Relaxed structures from a DFT study of N2O adsorbed on Mo(110) precovered with 8.9 Cl per nm²

They can include metastable forms and reference structures, such as a clean host or a free molecule. Learned potentials proposed many of the starting structures, and made any amorphous part.

A slab (Cl10Mo64N2O), relaxed in rev-vdW-DF2 with the first 32 atoms held:
77
Lattice="10.9074 0 0 -3.6358 10.2836 0 0 0 25" pbc="T T F"
Mo 0 0 6
Mo 2.727 0 6
Mo 5.454 0 6
Mo 8.181 0 6
Mo -0.909 2.571 6
Mo 1.818 2.571 6
Mo 4.545 2.571 6
Mo 7.272 2.571 6
Mo -1.818 5.142 6
Mo 0.909 5.142 6
Mo 3.636 5.142 6
Mo 6.363 5.142 6
Mo -2.727 7.713 6
Mo 0 7.713 6
Mo 2.727 7.713 6
Mo 5.454 7.713 6
Mo 0.909 1.285 8.226
Mo 3.636 1.285 8.226
Mo 6.363 1.285 8.226
Mo 9.089 1.285 8.226
Mo 0 3.856 8.226
Mo 2.727 3.856 8.226
Mo 5.454 3.856 8.226
Mo 8.181 3.856 8.226
Mo -0.909 6.427 8.226
Mo 1.818 6.427 8.226
Mo 4.545 6.427 8.226
Mo 7.272 6.427 8.226
Mo -1.818 8.998 8.226
Mo 0.909 8.998 8.226
Mo 3.636 8.998 8.226
Mo 6.363 8.998 8.226
Mo 10.898 0.012 10.425
Mo 1.831 2.578 10.351
Mo 3.64 5.149 10.437
Mo 5.444 7.716 10.353
Mo 8.153 7.723 10.427
Mo -0.919 10.264 10.446
Mo 4.55 10.28 10.432
Mo 5.456 -0.001 10.527
Mo -0.891 2.57 10.476
Mo 4.553 2.575 10.473
Mo 7.28 2.567 10.527
Mo -1.806 5.135 10.521
Mo 0.926 5.136 10.485
Mo 6.354 5.16 10.494
Mo 0.011 7.701 10.511
Mo 2.719 7.699 10.479
Mo 1.061 1.426 12.499
Mo 2.644 3.728 12.534
Mo 4.632 6.569 12.529
Mo 6.313 8.847 12.518
Mo 8.197 3.846 12.63
Mo -1.036 6.495 12.597
Mo 0.886 8.979 12.648
Mo 3.691 1.226 12.688
Mo 6.385 1.289 12.655
Mo -1.831 9.033 12.654
Mo 3.645 9.073 12.658
Mo 9.166 1.248 12.783
Mo 5.376 3.892 12.762
Mo 1.857 6.321 12.767
Mo 7.338 6.396 12.782
Mo -0.034 3.865 12.861
N 9.396 2.898 14.033
Cl 0.002 0.022 14.296
Cl 3.631 5.167 14.379
Cl 7.678 0.381 14.618
Cl 5.039 2.149 14.616
Cl 1.508 2.803 14.606
Cl 7.031 4.667 14.623
Cl 0.105 5.731 14.616
Cl 5.917 7.506 14.607
Cl 2.238 8.099 14.564
Cl -0.467 9.746 14.64
N 9.426 3.116 15.427
O 9.609 2.138 16.115

A slab (Cl10Mo64N2O), relaxed in rev-vdW-DF2 with the first 32 atoms held:
77
Lattice="10.9074 0 0 -3.6358 10.2836 0 0 0 25" pbc="T T F"
Mo 0 0 6
Mo 2.727 0 6
Mo 5.454 0 6
Mo 8.181 0 6
Mo -0.909 2.571 6
Mo 1.818 2.571 6
Mo 4.545 2.571 6
Mo 7.272 2.571 6
Mo -1.818 5.142 6
Mo 0.909 5.142 6
Mo 3.636 5.142 6
Mo 6.363 5.142 6
Mo -2.727 7.713 6
Mo 0 7.713 6
Mo 2.727 7.713 6
Mo 5.454 7.713 6
Mo 0.909 1.285 8.226
Mo 3.636 1.285 8.226
Mo 6.363 1.285 8.226
Mo 9.089 1.285 8.226
Mo 0 3.856 8.226
Mo 2.727 3.856 8.226
Mo 5.454 3.856 8.226
Mo 8.181 3.856 8.226
Mo -0.909 6.427 8.226
Mo 1.818 6.427 8.226
Mo 4.545 6.427 8.226
Mo 7.272 6.427 8.226
Mo -1.818 8.998 8.226
Mo 0.909 8.998 8.226
Mo 3.636 8.998 8.226
Mo 6.363 8.998 8.226
Mo 8.188 0.01 10.347
Mo 0.902 5.124 10.343
Mo 10 2.563 10.44
Mo 9.089 5.121 10.448
Mo 2.725 7.709 10.386
Mo 5.436 7.733 10.431
Mo 1.83 10.272 10.435
Mo 1.819 2.564 10.519
Mo 7.287 2.578 10.458
Mo 3.628 5.147 10.498
Mo 6.369 5.135 10.515
Mo 0.015 7.698 10.45
Mo 8.172 7.72 10.513
Mo -3.634 10.279 10.518
Mo -0.9 10.281 10.544
Mo 4.519 2.59 10.56
Mo 9.023 1.155 12.536
Mo 0.117 3.963 12.548
Mo 1.724 6.251 12.527
Mo 3.797 9.092 12.53
Mo 6.349 1.272 12.612
Mo 5.491 3.866 12.65
Mo -0.94 6.406 12.613
Mo 7.171 6.514 12.602
Mo -1.759 8.971 12.635
Mo 3.684 1.242 12.667
Mo 8.3 3.814 12.749
Mo 4.458 6.487 12.664
Mo 1.119 8.872 12.706
Mo 0.876 1.359 12.786
Mo 6.448 8.925 12.805
Mo 2.812 3.851 12.943
N 2.741 7.677 13.71
Cl -0.879 2.544 14.406
Cl -0.417 8.002 14.521
Cl 5.04 0.274 14.576
Cl 6.785 2.883 14.57
Cl 1.224 4.969 14.628
Cl 4.433 4.956 14.633
Cl 8.351 5.644 14.572
Cl -2.969 9.761 14.64
Cl 4.897 9.898 14.592
Cl 2.481 2.075 14.685
N 2.578 7.663 15.185
O 3.598 7.575 15.805

A slab (Cl10Mo64N2O), relaxed in rev-vdW-DF2 with the first 32 atoms held:
77
Lattice="10.9074 0 0 -3.6358 10.2836 0 0 0 25" pbc="T T F"
Mo 0 0 6
Mo 2.727 0 6
Mo 5.454 0 6
Mo 8.181 0 6
Mo -0.909 2.571 6
Mo 1.818 2.571 6
Mo 4.545 2.571 6
Mo 7.272 2.571 6
Mo -1.818 5.142 6
Mo 0.909 5.142 6
Mo 3.636 5.142 6
Mo 6.363 5.142 6
Mo -2.727 7.713 6
Mo 0 7.713 6
Mo 2.727 7.713 6
Mo 5.454 7.713 6
Mo 0.909 1.285 8.226
Mo 3.636 1.285 8.226
Mo 6.363 1.285 8.226
Mo 9.089 1.285 8.226
Mo 0 3.856 8.226
Mo 2.727 3.856 8.226
Mo 5.454 3.856 8.226
Mo 8.181 3.856 8.226
Mo -0.909 6.427 8.226
Mo 1.818 6.427 8.226
Mo 4.545 6.427 8.226
Mo 7.272 6.427 8.226
Mo -1.818 8.998 8.226
Mo 0.909 8.998 8.226
Mo 3.636 8.998 8.226
Mo 6.363 8.998 8.226
Mo 10.898 0.012 10.425
Mo 1.831 2.577 10.35
Mo 3.64 5.149 10.436
Mo 5.444 7.716 10.352
Mo 8.153 7.722 10.428
Mo -0.92 10.264 10.447
Mo 4.55 10.28 10.432
Mo 5.455 0 10.528
Mo -0.89 2.57 10.476
Mo 4.552 2.575 10.472
Mo 7.279 2.566 10.528
Mo -1.805 5.134 10.521
Mo 0.926 5.136 10.486
Mo 6.353 5.159 10.495
Mo 0.011 7.7 10.51
Mo 2.719 7.699 10.479
Mo 1.06 1.428 12.498
Mo 2.646 3.729 12.533
Mo 4.632 6.569 12.528
Mo 6.314 8.845 12.519
Mo 8.198 3.845 12.63
Mo -1.036 6.495 12.597
Mo 0.886 8.978 12.648
Mo 3.693 1.227 12.691
Mo 6.385 1.289 12.655
Mo -1.831 9.033 12.652
Mo 3.644 9.069 12.655
Mo 9.169 1.248 12.784
Mo 5.376 3.889 12.762
Mo 1.857 6.322 12.768
Mo 7.339 6.395 12.782
Mo -0.036 3.861 12.863
N 9.393 2.896 14.036
Cl 0.001 0.023 14.295
Cl 3.632 5.166 14.378
Cl 7.677 0.38 14.616
Cl 5.038 2.147 14.619
Cl 1.51 2.801 14.605
Cl 7.03 4.666 14.622
Cl 0.105 5.729 14.614
Cl 5.919 7.505 14.606
Cl 2.237 8.098 14.566
Cl -0.47 9.742 14.639
N 9.426 3.116 15.429
O 9.613 2.138 16.118

A slab (Cl10Mo64N2O), relaxed in rev-vdW-DF2 with the first 32 atoms held:
77
Lattice="10.9074 0 0 -3.6358 10.2836 0 0 0 25" pbc="T T F"
Mo 0 0 6
Mo 2.727 0 6
Mo 5.454 0 6
Mo 8.181 0 6
Mo -0.909 2.571 6
Mo 1.818 2.571 6
Mo 4.545 2.571 6
Mo 7.272 2.571 6
Mo -1.818 5.142 6
Mo 0.909 5.142 6
Mo 3.636 5.142 6
Mo 6.363 5.142 6
Mo -2.727 7.713 6
Mo 0 7.713 6
Mo 2.727 7.713 6
Mo 5.454 7.713 6
Mo 0.909 1.285 8.226
Mo 3.636 1.285 8.226
Mo 6.363 1.285 8.226
Mo 9.089 1.285 8.226
Mo 0 3.856 8.226
Mo 2.727 3.856 8.226
Mo 5.454 3.856 8.226
Mo 8.181 3.856 8.226
Mo -0.909 6.427 8.226
Mo 1.818 6.427 8.226
Mo 4.545 6.427 8.226
Mo 7.272 6.427 8.226
Mo -1.818 8.998 8.226
Mo 0.909 8.998 8.226
Mo 3.636 8.998 8.226
Mo 6.363 8.998 8.226
Mo 0.92 5.157 10.34
Mo 4.538 10.267 10.343
Mo 1.799 2.591 10.435
Mo 9.998 2.568 10.384
Mo -1.805 5.131 10.437
Mo 2.729 7.707 10.435
Mo 1.816 10.264 10.449
Mo 10.899 0.005 10.501
Mo 4.535 2.577 10.513
Mo 7.287 2.557 10.452
Mo 3.639 5.137 10.518
Mo 6.373 5.138 10.548
Mo 0.015 7.721 10.46
Mo 5.455 7.705 10.516
Mo -0.903 10.277 10.518
Mo 8.155 7.733 10.563
Mo 8.993 1.115 12.529
Mo 0.147 3.964 12.515
Mo 1.751 6.3 12.536
Mo 3.749 9.099 12.538
Mo 6.33 1.267 12.617
Mo 3.537 1.372 12.604
Mo 5.511 3.828 12.636
Mo -0.921 6.414 12.616
Mo 0.814 1.344 12.675
Mo 8.385 3.722 12.712
Mo 7.322 6.382 12.668
Mo -1.781 9.01 12.655
Mo 2.807 3.785 12.801
Mo 4.514 6.506 12.784
Mo 1.028 8.957 12.751
Mo 6.444 8.988 12.949
N -0.831 2.535 13.687
Cl 2.755 7.682 14.407
Cl 6.849 2.866 14.531
Cl 4.715 0.501 14.575
Cl 4.296 4.617 14.636
Cl 1.261 4.768 14.577
Cl 8.676 5.413 14.584
Cl -0.488 8.025 14.574
Cl -2.855 10.082 14.646
Cl 4.839 10.1 14.604
Cl 6.113 7.21 14.687
N -0.552 2.576 15.185
O 9.47 2.193 15.883

A slab (Cl10Mo64N2O), relaxed in rev-vdW-DF2 with the first 32 atoms held:
77
Lattice="10.9074 0 0 -3.6358 10.2836 0 0 0 25" pbc="T T F"
Mo 0 0 6
Mo 2.727 0 6
Mo 5.454 0 6
Mo 8.181 0 6
Mo -0.909 2.571 6
Mo 1.818 2.571 6
Mo 4.545 2.571 6
Mo 7.272 2.571 6
Mo -1.818 5.142 6
Mo 0.909 5.142 6
Mo 3.636 5.142 6
Mo 6.363 5.142 6
Mo -2.727 7.713 6
Mo 0 7.713 6
Mo 2.727 7.713 6
Mo 5.454 7.713 6
Mo 0.909 1.285 8.226
Mo 3.636 1.285 8.226
Mo 6.363 1.285 8.226
Mo 9.089 1.285 8.226
Mo 0 3.856 8.226
Mo 2.727 3.856 8.226
Mo 5.454 3.856 8.226
Mo 8.181 3.856 8.226
Mo -0.909 6.427 8.226
Mo 1.818 6.427 8.226
Mo 4.545 6.427 8.226
Mo 7.272 6.427 8.226
Mo -1.818 8.998 8.226
Mo 0.909 8.998 8.226
Mo 3.636 8.998 8.226
Mo 6.363 8.998 8.226
Mo 7.267 10.281 10.345
Mo -0.892 2.57 10.437
Mo 1.823 2.571 10.418
Mo 0.921 5.14 10.429
Mo 3.634 5.131 10.353
Mo 2.733 7.719 10.449
Mo 5.457 7.711 10.419
Mo 4.552 10.267 10.437
Mo 4.537 2.56 10.487
Mo 7.251 2.572 10.52
Mo -1.809 5.158 10.495
Mo 6.348 5.151 10.463
Mo -2.726 7.716 10.494
Mo -0.904 10.276 10.496
Mo 5.466 0.004 10.566
Mo -0.018 7.728 10.576
Mo 0.96 1.089 12.478
Mo 2.787 3.964 12.53
Mo 4.416 6.343 12.468
Mo 6.465 9.117 12.51
Mo 6.429 1.282 12.649
Mo 8.195 3.886 12.632
Mo 9.12 1.355 12.694
Mo -0.003 3.778 12.715
Mo -0.901 6.36 12.65
Mo 1.795 6.402 12.689
Mo 0.951 8.991 12.651
Mo 3.601 1.355 12.799
Mo 7.23 6.428 12.759
Mo 3.785 8.977 12.761
Mo 5.505 3.908 12.86
Mo -1.79 8.985 12.917
N 9.542 2.896 13.817
N 6.951 4.686 14.102
Cl 1.894 2.514 14.378
Cl 5.536 7.644 14.352
Cl 7.739 0.388 14.628
Cl 5.207 2.147 14.626
Cl 3.932 4.981 14.58
Cl 0.405 5.448 14.624
Cl -2.169 7.158 14.639
Cl 2.274 8.035 14.585
Cl -3.405 10.118 14.59
Cl -0.224 9.856 14.684
O 6.996 4.79 15.344

A slab (Cl10Mo64N2O), relaxed in rev-vdW-DF2 with the first 32 atoms held:
77
Lattice="10.9074 0 0 -3.6358 10.2836 0 0 0 25" pbc="T T F"
Mo 0 0 6
Mo 2.727 0 6
Mo 5.454 0 6
Mo 8.181 0 6
Mo -0.909 2.571 6
Mo 1.818 2.571 6
Mo 4.545 2.571 6
Mo 7.272 2.571 6
Mo -1.818 5.142 6
Mo 0.909 5.142 6
Mo 3.636 5.142 6
Mo 6.363 5.142 6
Mo -2.727 7.713 6
Mo 0 7.713 6
Mo 2.727 7.713 6
Mo 5.454 7.713 6
Mo 0.909 1.285 8.226
Mo 3.636 1.285 8.226
Mo 6.363 1.285 8.226
Mo 9.089 1.285 8.226
Mo 0 3.856 8.226
Mo 2.727 3.856 8.226
Mo 5.454 3.856 8.226
Mo 8.181 3.856 8.226
Mo -0.909 6.427 8.226
Mo 1.818 6.427 8.226
Mo 4.545 6.427 8.226
Mo 7.272 6.427 8.226
Mo -1.818 8.998 8.226
Mo 0.909 8.998 8.226
Mo 3.636 8.998 8.226
Mo 6.363 8.998 8.226
Mo 10.895 0.009 10.446
Mo -0.913 2.587 10.428
Mo 1.817 2.572 10.438
Mo 3.623 5.151 10.397
Mo 0.016 7.701 10.416
Mo 5.452 7.713 10.438
Mo 4.529 10.282 10.428
Mo 2.728 0.01 10.49
Mo 5.455 0.006 10.478
Mo 4.564 2.546 10.503
Mo 7.287 2.561 10.518
Mo 6.393 5.132 10.503
Mo 9.084 5.139 10.478
Mo 0.923 5.166 10.467
Mo 2.709 7.692 10.467
Mo 8.171 7.709 10.49
Mo -0.03 3.804 12.5
Mo 3.675 9.043 12.5
Mo 3.613 1.304 12.62
Mo 9.083 1.29 12.629
Mo 2.763 3.889 12.644
Mo 5.407 3.89 12.551
Mo 4.527 6.382 12.646
Mo 7.247 6.443 12.621
Mo -1.764 8.96 12.564
Mo 0.873 1.243 12.655
Mo 1.821 6.425 12.661
Mo -0.903 6.474 12.674
Mo 0.866 8.977 12.674
Mo 6.39 9.047 12.657
Mo 6.412 1.261 12.873
Mo 8.22 3.82 12.873
Cl 2.308 2.313 14.542
Cl 5.861 7.338 14.541
Cl 7.899 0.084 14.596
Cl 4.737 0.306 14.594
Cl 9.826 2.809 14.595
Cl 3.127 5.501 14.606
Cl 8.564 5.719 14.598
Cl 0.56 7.319 14.621
Cl -2.899 9.754 14.606
Cl 6.439 3.16 14.66
N 2.766 0.03 17.554
N 1.837 0.683 17.558
O 0.864 1.367 17.554

A slab (Cl10Mo64N2O), relaxed in rev-vdW-DF2 with the first 32 atoms held:
77
Lattice="10.9074 0 0 -3.6358 10.2836 0 0 0 25" pbc="T T F"
Mo 0 0 6
Mo 2.727 0 6
Mo 5.454 0 6
Mo 8.181 0 6
Mo -0.909 2.571 6
Mo 1.818 2.571 6
Mo 4.545 2.571 6
Mo 7.272 2.571 6
Mo -1.818 5.142 6
Mo 0.909 5.142 6
Mo 3.636 5.142 6
Mo 6.363 5.142 6
Mo -2.727 7.713 6
Mo 0 7.713 6
Mo 2.727 7.713 6
Mo 5.454 7.713 6
Mo 0.909 1.285 8.226
Mo 3.636 1.285 8.226
Mo 6.363 1.285 8.226
Mo 9.089 1.285 8.226
Mo 0 3.856 8.226
Mo 2.727 3.856 8.226
Mo 5.454 3.856 8.226
Mo 8.181 3.856 8.226
Mo -0.909 6.427 8.226
Mo 1.818 6.427 8.226
Mo 4.545 6.427 8.226
Mo 7.272 6.427 8.226
Mo -1.818 8.998 8.226
Mo 0.909 8.998 8.226
Mo 3.636 8.998 8.226
Mo 6.363 8.998 8.226
Mo 7.283 2.574 10.348
Mo 0.005 7.699 10.346
Mo -1.814 5.139 10.369
Mo -0.887 10.266 10.399
Mo 1.822 10.28 10.42
Mo 8.175 0.018 10.504
Mo 10.883 0.019 10.524
Mo 4.553 2.546 10.46
Mo -0.898 2.578 10.509
Mo 1.817 2.58 10.524
Mo 0.915 5.127 10.518
Mo 6.356 5.148 10.471
Mo 2.717 7.715 10.494
Mo 5.433 7.731 10.543
Mo 8.177 7.717 10.45
Mo 3.625 5.152 10.551
Mo 6.525 1.468 12.504
Mo 8.236 3.837 12.483
Mo -0.877 6.372 12.473
Mo 0.735 8.867 12.515
Mo 1.065 1.189 12.585
Mo -1.865 8.964 12.61
Mo 6.349 9.013 12.645
Mo 3.694 1.236 12.665
Mo 2.796 3.802 12.658
Mo 5.5 3.911 12.669
Mo 4.529 6.453 12.665
Mo 3.526 9.047 12.735
Mo 1.73 6.383 12.826
Mo 7.239 6.467 12.836
Mo 9.187 1.405 12.898
Mo 0.019 3.783 13.021
N 8.721 5.409 13.751
Cl 1.819 10.264 14.296
N -1.264 4.693 14.498
Cl 7.561 2.479 14.603
Cl 3.979 2.738 14.627
Cl 5.794 5.474 14.633
Cl 3.317 7.35 14.639
Cl 0.145 7.506 14.573
Cl 7.776 8.258 14.622
Cl 5.099 9.843 14.608
Cl 0.028 1.895 14.691
Cl 1.64 4.68 14.674
O -1.299 4.696 15.726

A slab (Cl10Mo64), relaxed in rev-vdW-DF2 with the first 32 atoms held:
74
Lattice="10.9074 0 0 -3.6358 10.2836 0 0 0 25" pbc="T T F"
Mo 0 0 6
Mo 2.727 0 6
Mo 5.454 0 6
Mo 8.181 0 6
Mo -0.909 2.571 6
Mo 1.818 2.571 6
Mo 4.545 2.571 6
Mo 7.272 2.571 6
Mo -1.818 5.142 6
Mo 0.909 5.142 6
Mo 3.636 5.142 6
Mo 6.363 5.142 6
Mo -2.727 7.713 6
Mo 0 7.713 6
Mo 2.727 7.713 6
Mo 5.454 7.713 6
Mo 0.909 1.285 8.226
Mo 3.636 1.285 8.226
Mo 6.363 1.285 8.226
Mo 9.089 1.285 8.226
Mo 0 3.856 8.226
Mo 2.727 3.856 8.226
Mo 5.454 3.856 8.226
Mo 8.181 3.856 8.226
Mo -0.909 6.427 8.226
Mo 1.818 6.427 8.226
Mo 4.545 6.427 8.226
Mo 7.272 6.427 8.226
Mo -1.818 8.998 8.226
Mo 0.909 8.998 8.226
Mo 3.636 8.998 8.226
Mo 6.363 8.998 8.226
Mo 5.457 0.004 10.423
Mo 7.292 2.583 10.394
Mo 9.087 5.143 10.376
Mo -2.728 7.719 10.434
Mo 0.001 7.692 10.387
Mo -0.888 10.274 10.395
Mo 8.171 0.008 10.503
Mo 10.879 0.018 10.523
Mo 1.827 2.57 10.503
Mo 4.545 2.552 10.457
Mo 9.996 2.572 10.467
Mo 0.908 5.131 10.481
Mo 6.361 5.146 10.452
Mo 3.62 5.157 10.549
Mo 2.716 7.718 10.493
Mo 5.437 7.722 10.54
Mo 6.491 1.405 12.531
Mo 8.221 3.851 12.518
Mo -0.916 6.396 12.497
Mo 0.759 8.936 12.528
Mo 1.043 1.202 12.586
Mo 2.747 3.828 12.649
Mo -1.858 9.014 12.621
Mo 6.361 8.998 12.636
Mo 3.663 1.269 12.672
Mo -0.058 3.889 12.673
Mo 5.444 3.875 12.673
Mo 4.548 6.429 12.657
Mo 7.34 6.402 12.682
Mo 1.77 6.46 12.845
Mo 3.526 9.03 12.751
Mo 9.103 1.357 12.882
Cl 1.822 10.273 14.395
Cl 0.073 7.47 14.547
Cl -0.044 1.931 14.635
Cl 7.648 2.579 14.605
Cl 3.971 2.834 14.62
Cl 1.418 4.659 14.592
Cl 5.941 5.484 14.567
Cl 7.779 8.149 14.579
Cl 5.123 9.83 14.622
Cl 3.318 7.273 14.66
